* Nb<sub>2</sub>Hf<sub>2</sub>C<sub>3</sub> (10-17) in No. 166: r²SCAN surface formation energy 2.07 J/m2
* SnCdAu<sub>2</sub> (011) in No. 11: r²SCAN surface formation energy 0.64 J/m2